Simulation summary

With scalar-relativistic Hartree-Fock, we obtain for a pair of neutral He and Tl atoms in vacuum (lowest state identified, spin-unrestricted SCF) (remark: unlike r2SCAN's) a net number of unpaired spins at a separation of 0.7 Å of 3 and a net number of unpaired spins at a separation of 0.8 Å of 3.
With scalar-relativistic r²SCAN, we obtain for a pair of neutral C and O atoms in vacuum (lowest state identified, spin-unrestricted SCF) a net number of unpaired spins at a separation of 0.05 Å of 2, a net number of unpaired spins at a separation of 0.07 Å of 0.00, a net number of unpaired spins at a separation of 0.1 Å of 0.00, a net number of unpaired spins at a separation of 0.125 Å of 0.00, a net number of unpaired spins at a separation of 0.15 Å of 0.00 and a net number of unpaired spins at a separation of 0.2 Å of 0.00.
With scalar-relativistic r²SCAN, we obtain for a pair of neutral Cl and Cr atoms in vacuum (lowest state identified, spin-unrestricted SCF) a net number of unpaired spins at a separation of 0.5 Å of 1, a net number of unpaired spins at a separation of 0.6 Å of 1, a net number of unpaired spins at a separation of 0.7 Å of 1, a net number of unpaired spins at a separation of 0.8 Å of 3, a net number of unpaired spins at a separation of 0.9 Å of 3 and a net number of unpaired spins at a separation of 1 Å of 3.
Calculations on an isolated pair of neutral Se and Zr atoms (lowest electronic state found, spin-unrestricted) with scalar-relativistic MP2 (remark: unlike r2SCAN's) yield a net number of unpaired spins at a separation of 1.5 Å of 0.00, a net number of unpaired spins at a separation of 1.6 Å of 0.00, a net number of unpaired spins at a separation of 1.8 Å of 0.00, a net number of unpaired spins at a separation of 2 Å of 0.00 and a net number of unpaired spins at a separation of 2.2 Å of 0.00.
With scalar-relativistic r²SCAN, we obtain for a pair of neutral Ar and Sb atoms in vacuum (lowest state identified, spin-unrestricted SCF) a net number of unpaired spins at a separation of 1.2 Å of 1, a net number of unpaired spins at a separation of 1.3 Å of 1, a net number of unpaired spins at a separation of 1.4 Å of 1, a net number of unpaired spins at a separation of 1.5 Å of 1, a net number of unpaired spins at a separation of 1.6 Å of 1 and a net number of unpaired spins at a separation of 1.8 Å of 1.
Calculations on an isolated pair of neutral O and Sr atoms (lowest electronic state found, spin-unrestricted) with scalar-relativistic PBE0 (remark: unlike r2SCAN's) yield a net number of unpaired spins at a separation of 0.5 Å of 0.00.
With scalar-relativistic LDA, we obtain for a pair of neutral Co and Zn atoms in vacuum (lowest state identified, spin-unrestricted SCF) (remark: unlike r2SCAN's) a net number of unpaired spins at a separation of 1.4 Å of 1 and a net number of unpaired spins at a separation of 1.5 Å of 1.
With scalar-relativistic Hartree-Fock, we obtain for a pair of neutral Ca and Rh atoms in vacuum (lowest state identified, spin-unrestricted SCF) (remark: unlike r2SCAN's) a net number of unpaired spins at a separation of 0.4 Å of 1.
With scalar-relativistic r²SCAN, we obtain for an isolated pair of neutral S and Kr atoms (lowest electronic state found, spin-unrestricted) a net number of unpaired spins at a separation of 1.8 Å of 0.00, a net number of unpaired spins at a separation of 2 Å of 0.00, a net number of unpaired spins at a separation of 2.2 Å of 0.00, a net number of unpaired spins at a separation of 2.4 Å of 2, a net number of unpaired spins at a separation of 2.6 Å of 2 and a net number of unpaired spins at a separation of 2.8 Å of 2.
Calculations on a system of two uncharged Cl atoms in free space (lowest state identified, spin-unrestricted SCF) with scalar-relativistic r²SCAN yield a net number of unpaired spins at a separation of 0.15 Å of 2, a net number of unpaired spins at a separation of 0.2 Å of 2, a net number of unpaired spins at a separation of 0.25 Å of 2, a net number of unpaired spins at a separation of 0.3 Å of 2, a net number of unpaired spins at a separation of 0.35 Å of 0.00 and a net number of unpaired spins at a separation of 0.4 Å of 0.00.
Calculations on an isolated pair of neutral S and Cd atoms (lowest electronic state found, spin-unrestricted) with scalar-relativistic r²SCAN yield a net number of unpaired spins at a separation of 1.2 Å of 0.00, a net number of unpaired spins at a separation of 1.3 Å of 0.00, a net number of unpaired spins at a separation of 1.4 Å of 0.00, a net number of unpaired spins at a separation of 1.5 Å of 0.00, a net number of unpaired spins at a separation of 1.6 Å of 0.00 and a net number of unpaired spins at a separation of 1.8 Å of 0.00.
With scalar-relativistic r²SCAN, we obtain for an isolated pair of neutral Ca and Xe atoms (lowest electronic state found, spin-unrestricted) a net number of unpaired spins at a separation of 2.4 Å of 0.00, a net number of unpaired spins at a separation of 2.6 Å of 0.00, a net number of unpaired spins at a separation of 2.8 Å of 0.00, a net number of unpaired spins at a separation of 3 Å of 0.00, a net number of unpaired spins at a separation of 3.25 Å of 0.00 and a net number of unpaired spins at a separation of 3.5 Å of 0.00.
With scalar-relativistic PBE0, we obtain for a pair of neutral Si and Mn atoms in vacuum (lowest state identified, spin-unrestricted SCF) (remark: unlike r2SCAN's) a net number of unpaired spins at a separation of 1.2 Å of 3.
With scalar-relativistic r²SCAN, we obtain for a pair of neutral Ar and Mn atoms in vacuum (lowest state identified, spin-unrestricted SCF) a net number of unpaired spins at a separation of 0.5 Å of 1, a net number of unpaired spins at a separation of 0.6 Å of 1, a net number of unpaired spins at a separation of 0.7 Å of 1, a net number of unpaired spins at a separation of 0.8 Å of 1, a net number of unpaired spins at a separation of 0.9 Å of 1 and a net number of unpaired spins at a separation of 1 Å of 3.
With scalar-relativistic MP2, we obtain for a pair of neutral Co and Cd atoms in vacuum (lowest state identified, spin-unrestricted SCF) (remark: unlike r2SCAN's) a net number of unpaired spins at a separation of 1 Å of 3, a net number of unpaired spins at a separation of 1.5 Å of 3 and a net number of unpaired spins at a separation of 1.6 Å of 3.
Calculations on a pair of neutral H and C atoms in vacuum (lowest state identified, spin-unrestricted SCF) with scalar-relativistic ωB97M-V (remark: unlike r2SCAN's) yield a net number of unpaired spins at a separation of 0.2 Å of 1, a net number of unpaired spins at a separation of 0.25 Å of 1, a net number of unpaired spins at a separation of 0.3 Å of 1, a net number of unpaired spins at a separation of 0.35 Å of 1, a net number of unpaired spins at a separation of 0.4 Å of 1 and a net number of unpaired spins at a separation of 0.45 Å of 1.
Calculations on a system of two uncharged Ti atoms in free space (lowest state identified, spin-unrestricted SCF) with scalar-relativistic r²SCAN yield a net number of unpaired spins at a separation of 0.2 Å of 0.00, a net number of unpaired spins at a separation of 0.25 Å of 0.00, a net number of unpaired spins at a separation of 0.3 Å of 0.00, a net number of unpaired spins at a separation of 0.35 Å of 0.00, a net number of unpaired spins at a separation of 0.4 Å of 0.00 and a net number of unpaired spins at a separation of 0.45 Å of 0.00.
Calculations on a pair of neutral Be and Ni atoms in vacuum (lowest state identified, spin-unrestricted SCF) with scalar-relativistic CCSD(T) (remark: unlike r2SCAN's) yield a net number of unpaired spins at a separation of 0.2 Å of 0.00, a net number of unpaired spins at a separation of 0.25 Å of 0.00, a net number of unpaired spins at a separation of 0.3 Å of 0.00, a net number of unpaired spins at a separation of 0.35 Å of 0.00, a net number of unpaired spins at a separation of 0.4 Å of 0.00 and a net number of unpaired spins at a separation of 0.45 Å of 0.00.
Calculations on a pair of neutral Co and Ge atoms in vacuum (lowest state identified, spin-unrestricted SCF) with scalar-relativistic MP2 (remark: less sure, as one determinant describes the pair poorly; unlike r2SCAN's) yield a net number of unpaired spins at a separation of 1.8 Å of 3 and a net number of unpaired spins at a separation of 2 Å of 3.
Calculations on a pair of neutral N and Si atoms in vacuum (lowest state identified, spin-unrestricted SCF) with scalar-relativistic r²SCAN yield a net number of unpaired spins at a separation of 0.9 Å of 1, a net number of unpaired spins at a separation of 1 Å of 1, a net number of unpaired spins at a separation of 1.1 Å of 1, a net number of unpaired spins at a separation of 1.2 Å of 1, a net number of unpaired spins at a separation of 1.3 Å of 1 and a net number of unpaired spins at a separation of 1.4 Å of 1.
Calculations on a pair of neutral N and Br atoms in vacuum (lowest state identified, spin-unrestricted SCF) with scalar-relativistic r²SCAN yield a net number of unpaired spins at a separation of 1.6 Å of 2.
Calculations on a pair of neutral P and Nb atoms in vacuum (lowest state identified, spin-unrestricted SCF) with scalar-relativistic LDA (remark: unlike r2SCAN's) yield a net number of unpaired spins at a separation of 0.25 Å of 0.00, a net number of unpaired spins at a separation of 0.3 Å of 0.00, a net number of unpaired spins at a separation of 0.35 Å of 0.00, a net number of unpaired spins at a separation of 0.4 Å of 0.00, a net number of unpaired spins at a separation of 1 Å of 0.00 and a net number of unpaired spins at a separation of 1.2 Å of 2.
With scalar-relativistic r²SCAN, we obtain for a pair of neutral Nb and La atoms in vacuum (lowest state identified, spin-unrestricted SCF) a net number of unpaired spins at a separation of 0.35 Å of 2, a net number of unpaired spins at a separation of 0.4 Å of 2, a net number of unpaired spins at a separation of 0.45 Å of 2, a net number of unpaired spins at a separation of 0.5 Å of 2, a net number of unpaired spins at a separation of 0.6 Å of 2 and a net number of unpaired spins at a separation of 0.7 Å of 4.
Calculations on an isolated pair of neutral Br and Ta atoms (lowest electronic state found, spin-unrestricted) with scalar-relativistic ωB97M-V (remark: unlike r2SCAN's) yield a net number of unpaired spins at a separation of 2 Å of 2 and a net number of unpaired spins at a separation of 2.2 Å of 2.
Calculations on an isolated pair of neutral Cr and Hf atoms (lowest electronic state found, spin-unrestricted) with scalar-relativistic PBE0 (remark: unlike r2SCAN's) yield a net number of unpaired spins at a separation of 0.35 Å of 0.00 and a net number of unpaired spins at a separation of 1.4 Å of 2.
Calculations on a pair of neutral Rb and Lu atoms in vacuum (lowest state identified, spin-unrestricted SCF) with scalar-relativistic CCSD(T) (remark: unlike r2SCAN's) yield a net number of unpaired spins at a separation of 0.5 Å of 0.00, a net number of unpaired spins at a separation of 1.2 Å of 2, a net number of unpaired spins at a separation of 1.3 Å of 2, a net number of unpaired spins at a separation of 1.4 Å of 2 and a net number of unpaired spins at a separation of 1.5 Å of 2.
Calculations on a pair of neutral Y and Te atoms in vacuum (lowest state identified, spin-unrestricted SCF) with scalar-relativistic r²SCAN (remark: spin-contaminated, so the true ground state's may differ) yield a net number of unpaired spins at a separation of 1.5 Å of 1.
Calculations on a pair of neutral Tc and Hg atoms in vacuum (lowest state identified, spin-unrestricted SCF) with scalar-relativistic r²SCAN (remark: spin-contaminated, so the true ground state's may differ) yield a net number of unpaired spins at a separation of 0.45 Å of 3.
With scalar-relativistic Hartree-Fock, we obtain for a pair of neutral Zn and As atoms in vacuum (lowest state identified, spin-unrestricted SCF) (remark: unlike r2SCAN's) a net number of unpaired spins at a separation of 2 Å of 3.
With scalar-relativistic r²SCAN, we obtain for an isolated pair of neutral Na and Hf atoms (lowest electronic state found, spin-unrestricted) a net number of unpaired spins at a separation of 0.6 Å of 1, a net number of unpaired spins at a separation of 0.7 Å of 1, a net number of unpaired spins at a separation of 0.8 Å of 1, a net number of unpaired spins at a separation of 0.9 Å of 1, a net number of unpaired spins at a separation of 1 Å of 1 and a net number of unpaired spins at a separation of 1.1 Å of 1.
With scalar-relativistic r²SCAN, we obtain for a pair of neutral Y and W atoms in vacuum (lowest state identified, spin-unrestricted SCF) a net number of unpaired spins at a separation of 0.35 Å of 3, a net number of unpaired spins at a separation of 0.4 Å of 1, a net number of unpaired spins at a separation of 0.45 Å of 1, a net number of unpaired spins at a separation of 0.5 Å of 1, a net number of unpaired spins at a separation of 0.6 Å of 1 and a net number of unpaired spins at a separation of 0.7 Å of 1.
With scalar-relativistic MP2, we obtain for an isolated pair of neutral Cl and Sc atoms (lowest electronic state found, spin-unrestricted) (remark: unlike r2SCAN's) a net number of unpaired spins at a separation of 1 Å of 0.00, a net number of unpaired spins at a separation of 1.1 Å of 0.00, a net number of unpaired spins at a separation of 1.2 Å of 0.00 and a net number of unpaired spins at a separation of 2 Å of 0.00.